{"compound": "a bilayer of α-In2Se3-type In2S3 (fourfold side down) on α-In2Se3-type In2S3 (fourfold side up) midway between AcBbA BcCaB and AcBbA CaAbC stacking", "system": "sites lettered from the bottom, anions in capitals, in an applied vertical field D/ε0, positive upward, atoms held fixed", "method": "r2SCAN+rVV10", "remark": "not checked against measurements", "energy relative to AcBbA BcCaB stacking at -2 V/nm [meV per unit cell]": 19.88, "energy relative to AcBbA BcCaB stacking at -1 V/nm [meV per unit cell]": 20.06, "energy relative to AcBbA BcCaB stacking at -0.4 V/nm [meV per unit cell]": 20.15, "energy relative to AcBbA BcCaB stacking at 0 V/nm [meV per unit cell]": 20.21, "energy relative to AcBbA BcCaB stacking at 0.4 V/nm [meV per unit cell]": 20.26, "energy relative to AcBbA BcCaB stacking at 1 V/nm [meV per unit cell]": 20.34}